compound  space group  system  functional  Si–N bond length at the defect [angstrom]
beta-trisilicon tetranitride  P63/m  point defect Si(N), q = +2, point group C1, approximately C3  RPBE at r²SCAN's lattice  1.905